Computed values

[DFT (r2SCAN)] amorphous InGaZnO4 (cooled at 3 K/ps), O atom (bonded to 2 In, 1 Ga and 1 Zn; 3.91 Å from the defect) at an O vacancy (charge 0; the missing O was bonded to 1 In, 1 Ga and 2 Zn; nearest metals Zn at 1.4 Å, Zn at 1.7 Å, In at 2.3 Å, Ga at 2.7 Å and Ga at 3.1 Å) (remark: not checked against measurements; a learned potential made the glass; includes a lasting rearrangement of the glass; with the core hole its sign may differ): initial-state O 1s binding-energy shift (relative to its element's mean in the defect-free film) = 0.52 eV, initial-state O 1s binding-energy shift (relative to the same atom without the defect) = 0.16 eV